Computed values

* glassy GeSe, reaction Ge-Ge + NH3 → Ge-NH2 + H-Ge of one molecule with one Ge-Ge bond, at one 2.5 Å bond picked for a low transition state, with the attacked Ge bonded to 4 Ge, and the leaving Ge to 3 Se and 1 Ge at angles of 92°, 93° and 148° to the bond: r2SCAN on r2SCAN+rVV10 geometries (remark: the same calculation in r2SCAN+rVV10 missed its lab check on reaction energies; a learned potential made the glass; other bonds change too) overall reaction energy from the free gas molecule and guest-free glass to the product (negative if downhill) 0.72 eV
* reaction CH₂CH* → C₂H₂* + H* on Al-terminated D023-ZrAl₃(110): rev-vdW-DF2 (remark: not checked against measurements) ΔrE for separately adsorbed species -0.18 eV
* decomposition of surface-bound AlCl₂ to surface-bound AlCl and chlorine adatom on Rh(100): rev-vdW-DF2 (remark: this method puts whole depositions too far uphill) ΔrE for separately adsorbed species -0.65 eV
* (100) silicon with a 2×1 dimer reconstruction and every dimer atom singly F-terminated, etch step (*Ge)(*Si)(*SiF)SiF + F(g) → (*Ge)(*SiF)SiF2 + *Si• (F• breaking the Si-Si back bond; Ge in place of one of the site's Si neighbours), supercell cross-section 1.18 nm²: HSE06-D3(BJ)//r2SCAN+rVV10 (remark: not checked against measurements) E(product) − E(separated reactants) -3.49 eV
* reaction HfCp2(NH)* → HfCp(NH)* + (Cp)* on Hf/N-terminated HfN(100): RPBE//rev-vdW-DF2 (remark: this method puts whole depositions too far uphill; an adsorbate's ring lies on the surface, and has nearly left its metal) ΔrE for separately adsorbed species -0.47 eV
* clean Ir(111), reaction Mo(CO)6 → Mo(CO)5* + CO* (dissociative adsorption), periodic surface cell, 1.02 nm²: RPBE//r2SCAN+rVV10 (remark: not checked against measurements) E(product, best site found) − E(separated reactants) -1.12 eV
* bare β-Si3N4(0001), reaction SiH3* → SiH2* + H* (further dissociation; following SiH3(NiPr2) → SiH3* + NiPr2*; the grafted Si is bonded to one N of the surface), slab area 1.50 nm² per cell: rev-vdW-DF2//r2SCAN+rVV10 (remark: not checked against measurements) ΔE_rxn 0.19 eV, reaction energy (to the product, at the best site found) -1.06 eV
* the reaction SiClCH3* → CH3* + SiCl* on Co/Si-terminated CoSi2(110): r2SCAN+rVV10//rev-vdW-DF2 (remark: not checked against measurements) ΔrE for separately adsorbed species -0.33 eV